Calculations on the (100) surface of orthorhombic NiGe (Pnma) (10.8 Å film) with GGA-PBE yield a vacuum work function of 4.6 eV. Calculations on a Zr dopant on a Hf site (Zr_Hf) in Hf₂CN (#166) (substituted fraction x = 1/14) with AM05 yield a density of electronic states g(E) within roughly 0.4 eV on either side of the Fermi level of 0.222 states/eV per atom.